RPBE predicts that the (0001) BiPtTe surface in P3m1 has a C adsorption energy (RPBE) of 4.86 eV, an energy of adsorption of CH3 (GGA-RPBE) of 1.26 eV and a DFT-RPBE adsorption energy of atomic carbon minus that of CH3 of 3.60 eV.
RPBE gives the (0 0 1) Na17CaMg18RhBi17 surface in Cm (remark: relaxed again to a volume 8% larger than its try's) a C adsorption energy (RPBE) of 2.58 eV.
RPBE predicts that the (1 0 0) CaNi2In2 surface in C2/m has a C adsorption energy (RPBE) of 2.33 eV, an O adsorption energy (RPBE) of -1.02 eV and a DFT-RPBE ΔΔE_ads(C − O) of 3.35 eV.
RPBE predicts that the (1 1 0) NiPtAl2 surface in Fm-3m has a C adsorption energy (RPBE) of 3.03 eV, an O adsorption energy (RPBE) of -0.69 eV and a DFT-RPBE ΔΔE_ads(C − O) of 3.72 eV.
RPBE gives the (1 1 0) Heusler HoPd2Sn surface a C adsorption energy (RPBE) of 2.95 eV, an energy of adsorption of CH3 (GGA-RPBE) of 0.99 eV and a DFT-RPBE adsorption energy of atomic carbon minus that of CH3 of 1.96 eV.
RPBE predicts that the (0 1 0) Nd7VO4Se8 surface in Pbam has a C adsorption energy (RPBE) of 5.05 eV.
RPBE predicts that the (0 0 1) YTiGe surface in P4/nmm has a C adsorption energy (RPBE) of 3.14 eV.
RPBE predicts that the (1 1 0) CaIrSn2 surface in Cmcm has a C adsorption energy (RPBE) of 2.24 eV, an energy of adsorption of CH3 (GGA-RPBE) of 0.84 eV and a DFT-RPBE adsorption energy of atomic carbon minus that of CH3 of 1.40 eV.
RPBE predicts that the (0 0 1) SrMnGe surface in P4/nmm has a C adsorption energy (RPBE) of 3.93 eV.
RPBE gives the (0 0 1) BiRh2Te3 surface in P21 a C adsorption energy (RPBE) of 4.32 eV, an energy of adsorption of CH3 (GGA-RPBE) of 1.03 eV and a DFT-RPBE adsorption energy of atomic carbon minus that of CH3 of 3.29 eV.
RPBE predicts that the (1 1 2) FeCoB surface in P4/mbm (slab: large) has a C adsorption energy (RPBE) of 1.92 eV.
RPBE gives the (0 0 1) WRe2Ga3Si3 surface in Pmmn a C adsorption energy (RPBE) of 1.93 eV, an O adsorption energy (RPBE) of -0.11 eV and a DFT-RPBE ΔΔE_ads(C − O) of 2.04 eV.
RPBE gives the (0001) Rh5Ge3 surface in P63/mcm a C adsorption energy (RPBE) of 2.48 eV.
RPBE predicts that the (111) surface of ScPtSn in F-43m has a C adsorption energy (RPBE) of 3.35 eV, an energy of adsorption of CH3 (GGA-RPBE) of 0.48 eV and a DFT-RPBE adsorption energy of atomic carbon minus that of CH3 of 2.87 eV.
RPBE predicts that Nb6AsSe2 in Pnnm (remark: +0.95 eV on another face) has a C adsorption energy (RPBE) of 0.69 eV.
RPBE predicts that Hf6C5O in C2/m has a C adsorption energy (RPBE) of 2.58 eV.
RPBE gives the (1 1 0) TiSi15C16 surface in I-43m a C adsorption energy (RPBE) of 2.25 eV.
RPBE predicts that the (01-12) strontium oxide surface in R-3m has a C adsorption energy (RPBE) of 4.32 eV.
RPBE predicts that the (1 0 0) Eu3PtCl3 surface in I4132 (remark: relaxed again to a volume 14% larger than its try's) has a C adsorption energy (RPBE) of 2.81 eV.
RPBE predicts that the (1 1 1) half-Heusler NiZnSb surface has a C adsorption energy (RPBE) of 3.83 eV, an energy of adsorption of CH3 (GGA-RPBE) of 0.68 eV and a DFT-RPBE adsorption energy of atomic carbon minus that of CH3 of 3.15 eV.
RPBE predicts that the (01-13) Nd6O7Se2 surface in P-3m1 has a C adsorption energy (RPBE) of 4.15 eV.
RPBE gives the (0 0 1) Na17CaMg18IrBi17 surface in P4mm (remark: relaxed again to a volume 8% larger than its try's) a C adsorption energy (RPBE) of 2.19 eV.
RPBE predicts that the (11-20) surface of TbPt3H in R3m has a C adsorption energy (RPBE) of 2.12 eV.
RPBE gives the (1 1 0) XA-type Fe2CoSi surface a C adsorption energy (RPBE) of 1.53 eV, an O adsorption energy (RPBE) of -0.37 eV and a DFT-RPBE ΔΔE_ads(C − O) of 1.90 eV.
RPBE gives the (11-22) Ca6RhCu5As6 surface in P-62m a C adsorption energy (RPBE) of 2.78 eV.
RPBE gives the (0001) RhCu3H surface in R3m a C adsorption energy (RPBE) of 2.36 eV.
RPBE predicts that the (113) surface of Ir3Pt19Cu2Si12 in P-42m has a C adsorption energy (RPBE) of 3.07 eV.
RPBE predicts that the (100) surface of Mo3IrZn in Cmmm has a C adsorption energy (RPBE) of 2.11 eV.
RPBE gives the (001) surface of Ca4ThB10C10 in P4/m a C adsorption energy (RPBE) of 2.54 eV.
RPBE predicts that the (1 1 0) Pd13Te3 surface in Fd-3m has a C adsorption energy (RPBE) of 2.04 eV.
RPBE predicts that the (10-10) Fe6GeAs surface in P-6m2 has a C adsorption energy (RPBE) of 1.92 eV, an O adsorption energy (RPBE) of -0.01 eV and a DFT-RPBE ΔΔE_ads(C − O) of 1.93 eV.
RPBE gives the (2 3 0) La3RuPt2In3 surface in Pnma a C adsorption energy (RPBE) of 2.47 eV.